Simulation summary

orthorhombic CaY2Se4 (Cmmm, orthorhombic)
functional: r2SCAN+rVV10
energy of formation: -2.12 eV per atom

hexagonal EuSn2Cl6 (P-62m, hexagonal)
functional: r2SCAN+rVV10
energy of formation: -1.73 eV per atom

tetragonal AgInGeSe4 (I-4, tetragonal)
functional: DFT-r2SCAN
energy of formation: -0.43 eV per atom

Ni6SnSe2 (I-4m2)
functional: r2SCAN+rVV10
energy of formation: -0.18 eV per atom

hexagonal NbHS2 (P6_3/mmc, hexagonal)
functional: DFT-r2SCAN
energy of formation: -0.98 eV per atom

half-Heusler MgPtSb
functional: r2SCAN+rVV10
energy of formation: -0.76 eV per atom

rhombohedral LiPt2Al4 (R-3m, rhombohedral)
functional: DFT-r2SCAN
energy of formation: -0.94 eV per atom

orthorhombic MgTi4N5 (Immm, orthorhombic)
functional: DFT-r2SCAN
energy of formation: -1.80 eV per atom

orthorhombic Cd3ZnTe4 (Pmn2_1, orthorhombic)
functional: r2SCAN+rVV10
energy of formation: -0.52 eV per atom

hexagonal YbCdGe (P-62m, hexagonal)
functional: DFT-r2SCAN
energy of formation: -0.60 eV per atom

rhombohedral ScI3Cl6 (R-3, rhombohedral)
functional: r2SCAN+rVV10
energy of formation: -1.09 eV per atom

tetragonal AgBr (P4/nmm, tetragonal)
functional: vdW-DF-cx
energy of formation: -0.23 eV per atom
measured: AgBr (Fm-3m): formation enthalpy -100.4 kJ/mol (298.15 K)

rhombohedral InSCl (R3m, rhombohedral)
functional: r2SCAN+rVV10
energy of formation: -1.07 eV per atom

trigonal BaMgPBr (P3m1, trigonal)
functional: r2SCAN+rVV10
energy of formation: -1.49 eV per atom

tetragonal Re2CuAl2 (I4/mmm, tetragonal)
functional: r2SCAN+rVV10
energy of formation: -0.27 eV per atom

IrPtB (Fddd)
functional: DFT-r2SCAN
energy of formation: -0.29 eV per atom

tetragonal Mg2NF (I4_1/amd, tetragonal)
functional: r2SCAN+rVV10
energy of formation: -2.06 eV per atom

cubic LiCu3HfTe4 (P-43m, cubic)
functional: r2SCAN+rVV10
energy of formation: -0.52 eV per atom

hexagonal Ba(N3)F (P6_3/mmc, hexagonal)
functional: DFT-PBEsol
energy of formation: -1.32 eV per atom

orthorhombic Na3Pd4As4 (Pmmm, orthorhombic)
functional: DFT-r2SCAN
energy of formation: -0.46 eV per atom

orthorhombic Li2BaPt (Pmmn, orthorhombic)
functional: DFT-r2SCAN
energy of formation: -0.48 eV per atom

scheelite-type NaBiMo2O8 (I-4, tetragonal)
functional: r2SCAN+rVV10
energy of formation: -2.08 eV per atom

orthorhombic BeNH (Pmn2_1, orthorhombic)
functional: r2SCAN+rVV10
energy of formation: -0.83 eV per atom

cubic Sc4MgCo6Ge6 (Im-3m, cubic)
functional: DFT-r2SCAN
energy of formation: -0.49 eV per atom